{"formula": "GaMe3 adsorbed on bare tetragonal W2N(001), of the β-Mo2N type", "case": "adsorbed as the whole molecule, 0.68 per square nanometre", "xc": "r2SCAN+rVV10", "remark": "the surface is metastable, as it has a lower form; at best metastable, as a reacted form is lower in r2SCAN+rVV10", "deformation energy of the surface [eV]": 0.28, "deformation energy of the adsorbate [eV]": 0.87, "interaction energy of the deformed adsorbate and surface [eV]": -2.73, "nonlocal dispersion term of the adsorption energy [eV]": -0.63}
{"formula": "RuO₄ at the θ-TaN(0001) surface, fully NH-terminated on the next N sites", "case": "adsorbed as the whole molecule, 1.12 per square nanometre", "xc": "r2SCAN+rVV10", "remark": "an idealized termination; a bond of the surface opens", "deformation energy of the surface [eV]": 4.14, "deformation energy of the adsorbate [eV]": 4.06, "interaction energy of the deformed adsorbate and surface [eV]": -11.45, "nonlocal dispersion term of the adsorption energy [eV]": -0.10, "zero-point energy change on adsorption [eV]": -0.01, "highest harmonic wavenumber of the adsorbate [cm-1]": 959}
{"formula": "W(NtBu)2(NMe2)2 adsorbed on hydroxylated wurtzite ZnO(0001), with 5.6 bridging OH per nm²", "case": "adsorbed as the whole molecule, 0.69 per square nanometre", "xc": "r2SCAN+rVV10", "remark": "the slab has an unscreened polarization field; a bond of the surface opens", "deformation energy of the surface [eV]": 3.65, "deformation energy of the adsorbate [eV]": 3.44, "interaction energy of the deformed adsorbate and surface [eV]": -9.71, "nonlocal dispersion term of the adsorption energy [eV]": -1.20}